Calculations on Pt on Ga's site in β-Ga2O3 (C2/m) (charge 0, spin 1/2, on the Ga site with 6 O at a mean 2.00 Å, about C1 symmetry, nucleus: O with 3 Ga at 1.89 to 2.11 Å and 1 Pt at 2.06 Å, 2.06 Å from the atom with the most spin) with HSE yield an integrated p spin density inside the atomic PAW sphere of 0.010 electrons.
With HSE, we obtain for a Si-site vacancy close to the interface of a HfO₂/SiO₂ bilayer on Si(110) (0.6 Å into the Si from interface 4, the lower (110) face of Si against SiO2, at a site bonded to 1 O + 3 Si) (remark: one site in one model; shallow levels aren't counted; the defect moves or rebonds away from this site; includes a wider rearrangement of the stack) a most stable charge state over the full Si bandgap of 0.00 e.
Calculations on an O atom (bonded to 1 In and 2 Ga; 3.38 Å from the defect) at interstitial H (charge -1; as H on metal; nearest metals In at 1.8 Å, Ga at 2.5 Å, Ga at 2.7 Å, Ga at 2.9 Å and Ga at 3.0 Å) in amorphous InGaO_x (In/Ga = 1/5) with r²SCAN (remark: such values missed their lab check; a learned potential made the glass; usually not the lowest form at this charge) yield a ¹⁷O quadrupole coupling constant (C_Q) of 5.23 MHz and an electric field gradient asymmetry parameter of 0.75.
Calculations on vacancy-mediated K diffusion in Ta₂AlC (P6₃/mmc) (on the Al sublattice, in a pair with one Al vacancy) with r²SCAN (remark: not checked against measurements; activation energies built on it missed their lab check) yield an Em in the (001) plane of 1.16 eV and a maximum saddle-point energy of the dopant-moving jumps, with the lowest dopant–vacancy pair as zero of 1.16 eV.
With HSE, we obtain for Cr on Cd's site in zinc-blende CdTe (F-43m) (net spin 3 μB at charge +1 and 4 μB at charge 0) (remark: from an extrapolated curve; such values missed their lab check) a Franck–Condon energy EFC in final charge state +1, from the ground-state geometry of initial charge state 0 of 0.19 eV and a Huang–Rhys factor in charge state +1, starting from the geometry of charge state 0 of 21.
Calculations on gaseous SeF5 (name: selenium pentafluoride) with binary-encounter-Bethe (BEB) theory on G0W0 levels//ωB97X-D3(BJ) (remark: not checked against measurements) yield a k_ion (Maxwellian electrons, kBT = 2 eV) of 2e-17 m³/s, a k_ion (Maxwellian electrons, kBT = 3 eV) of 3.3e-16 m³/s, a k_ion (Maxwellian electrons, kBT = 5 eV) of 4.1e-15 m³/s and a k_ion (Maxwellian electrons, kBT = 10 eV) of 3.4e-14 m³/s.
Calculations on an Al–Al defect pair (Al_Si–Al_Si) in 4H-SiC (P6₃mc) (both on k sites of Si, spin moment 2 μB in charge state 0 and 1 μB in charge state -1, metastable in charge state -1) with HSE (remark: the spin is unsure; such values missed their lab check) yield a ħω_eff, charge state q = 0, along the 0/-1 configuration coordinate of 48 meV, a Franck–Condon energy EFC in final charge state -1, from the ground-state geometry of initial charge state 0 of 0.14 eV, a Huang–Rhys factor in charge state -1, starting from the geometry of charge state 0 of 1.6, a ħω_eff, charge state q = -1, along the 0/-1 configuration coordinate of 60 meV and a PL band width W(0 K) for electron capture by the 0 state of 0.28 eV.
Calculations on CH₃CHI on MeCp-covered Rh(111) (MeCp coverage 1.9 nm⁻²) (surface cell area 1.57 nm²) with rev-vdW-DF2 (remark: this method missed its lab check on clean surfaces; an adsorbed state may be short-lived) yield a ΔE_form with CH₄, HI and H₂ gases as the energy reference of 1.13 eV.